First-principles data

Compound; Symmetry; Functional; Remark; Highest Γ-point phonon frequency [1/cm]
orthorhombic NbRhNi2; Pmmn, orthorhombic; SevenNet-l3i5 (machine-learned potential); without LO-TO splitting; 239
monoclinic Ir3Ni7; C2/m, monoclinic; GGA-PBEsol; without LO-TO splitting; 272
Ba5O4; I4/m; GGA-PBEsol; without LO-TO splitting; 286
rhombohedral Ge5Si4C; R3m, rhombohedral; PET-OMat-S (machine-learned potential); without LO-TO splitting; 607